Computed values

When a neutral carbon interstitial (C$_{\mathrm{i}}$) in intermetallic Mg$_6$Ir [Cmcm] (Ir-rich environment, 42 atoms per supercell) is calculated with PBEsol, the formation energy is 1.31 eV.